Simulation summary

Task: estimate the r2SCAN result for monoclinic Cu2CdGeSe2S2(100) surface (C2, #5).
Answer: surface formation energy 0.34 J/m²

Task: estimate the r2SCAN result for cubic La6Ni6P16S(110) surface (I-43m, #217) (without spin polarization).
Answer: surface formation energy 1.14 J/m²

Task: estimate the r2SCAN result for monoclinic LuGaO3(100) surface (P21/c, #14).
Answer: surface formation energy 1.03 J/m²

Task: estimate the r2SCAN result for the (001) surface of HfZrIr2Sb2 (P-4m2) (remark: may be polar).
Answer: surface formation energy 2.01 J/m²